First-principles data

## Zn2SnO4 (P4122) with Sb at 1.5×10²¹ cm⁻³ on 6.25% of Zn sites, ordered array of neutral impurities, 4 nearest-neighbor O, pure host's r2SCAN lattice, local symmetry 2, spin-orbit coupling neglected
LAK on r2SCAN geometries results
remark: the same calculation in HSE06 missed its lab check; the Fermi level is uncertain
Fermi level position with respect to the valence band edge (EF − Ev): 3.740 eV
absorption-edge blueshift: 1.472 eV

## S_N-doped cubic BN (F-43m) at 6.25% N-site occupancy (5.3×10^21 cm^-3), non-SOC calculation, ordered array of neutral impurities, host at its undoped r2SCAN lattice constants
TASK on r2SCAN geometries results
remark: the same calculation in HSE06 missed its lab check; the Fermi level is uncertain
Fermi level position with respect to the valence band edge (EF − Ev): 5.954 eV

## AlN (space group P6_3mc) doped with 6.7×10²⁰ cm⁻³ of O replacing 1.39% of the N atoms, non-SOC calculation, ordered array of neutral impurities, host at its undoped r2SCAN lattice constants
TASK on r2SCAN geometries results
remark: the same calculation in HSE06 missed its lab check; the Fermi level is uncertain; the sampled k-points may miss some valleys
Fermi level position with respect to the valence band edge (EF − Ev): 6.415 eV
absorption-edge blueshift: 0.623 eV

## GaN (P63mc) with Hf on 6.25% of the Ga sites (2.7×10²¹ cm⁻³), periodic array of neutral dopants, at the undoped r2SCAN lattice, no spin-orbit coupling
r2SCAN results
remark: the same calculation in HSE06 missed its lab check; the Fermi level is uncertain
Fermi level position with respect to the valence band edge (EF − Ev): 4.174 eV
absorption-edge blueshift: 2.172 eV

## Zn2SnO4 (P4122) with F/(F+O) = 1.56% (7.7×10²⁰ cm⁻³), neutral dopants in a periodic supercell, site with 3 Zn and 1 Sn neighbours, lattice fixed at the undoped host's r2SCAN values, site symmetry 1, without spin-orbit coupling
r2SCAN results
remark: the same calculation in HSE06 missed its lab check; another form is close in energy, and other methods may prefer it
Fermi level position with respect to the valence band edge (EF − Ev): 2.915 eV
absorption-edge blueshift: 0.905 eV
conduction-electron optical mass m_opt: 0.402 m₀
unscreened plasma frequency: 1.63 eV

## ZnTe (F-43m) with I on 6.25% of the Te sites (1.1×10²¹ cm⁻³), periodic array of neutral dopants, at the undoped r2SCAN+rVV10 lattice, no spin-orbit coupling
TASK on r2SCAN geometries results
remark: the same calculation in HSE06 missed its lab check; the sampled k-points may miss some valleys
Fermi level position with respect to the valence band edge (EF − Ev): 3.223 eV
absorption-edge blueshift: 0.696 eV
conduction-electron optical mass m_opt: 0.314 m₀
unscreened plasma frequency: 2.21 eV

## α-Ga2O3 (R-3c) with F on 2.08% of the O sites (1.3×10²¹ cm⁻³), periodic array of neutral dopants, at the undoped r2SCAN lattice, no spin-orbit coupling
HSE06 on r2SCAN geometries results
remark: this method missed its lab check
Fermi level position with respect to the valence band edge (EF − Ev): 5.758 eV
conduction-electron optical mass m_opt: 0.414 m₀
unscreened plasma frequency: 2.08 eV

## α-Ga2O3 (R-3c) with Zr/(Zr+Ga) = 3.12% (1.3×10²¹ cm⁻³), non-SOC calculation, ordered array of neutral impurities, host at its undoped r2SCAN lattice constants
LAK on r2SCAN geometries results
remark: the same calculation in HSE06 missed its lab check
Fermi level position with respect to the valence band edge (EF − Ev): 5.168 eV
conduction-electron optical mass m_opt: 0.468 m₀
unscreened plasma frequency: 1.95 eV

## diamond (Fd-3m) with As on 3.12% of the C sites (5.5×10²¹ cm⁻³), periodic array of neutral dopants, at the undoped r2SCAN lattice, no spin-orbit coupling
r2SCAN results
remark: the same calculation in HSE06 missed its lab check; the Fermi level is uncertain
Fermi level position with respect to the valence band edge (EF − Ev): 4.575 eV

## Zn2SnO4 (P4122) with Ti on 6.25% of the Zn sites (1.5×10²¹ cm⁻³), periodic array of neutral dopants, site beside 6 O, at the undoped r2SCAN lattice, site symmetry 2, no spin-orbit coupling
r2SCAN results
remark: the same calculation in HSE06 missed its lab check; the Fermi level is uncertain
Fermi level position with respect to the valence band edge (EF − Ev): 3.443 eV
absorption-edge blueshift: 1.431 eV

## Ta-doped β-Ga2O3 (C2/m, 8.33% of Ga sites substituted, 3.2×10²¹ cm⁻³), uncharged dopants in a regular array, each next to 6 oxygen atoms, r2SCAN lattice as before doping, mirror-only site symmetry, SOC ignored
TASK on r2SCAN geometries results
remark: the same calculation in HSE06 missed its lab check; dopant states pin the Fermi level, so the carrier count is an estimate
Fermi level position with respect to the valence band edge (EF − Ev): 5.391 eV
absorption-edge blueshift: 1.343 eV
conduction-electron optical mass m_opt: 0.493 m₀
unscreened plasma frequency: 1.88 eV

## AlP (F-43m) with Se on 6.25% of the P sites (1.5×10²¹ cm⁻³), periodic array of neutral dopants, at the undoped r2SCAN lattice, no spin-orbit coupling
r2SCAN results
remark: the same calculation in HSE06 missed its lab check
Fermi level position with respect to the valence band edge (EF − Ev): 2.471 eV
conduction-electron optical mass m_opt: 0.448 m₀
unscreened plasma frequency: 2.16 eV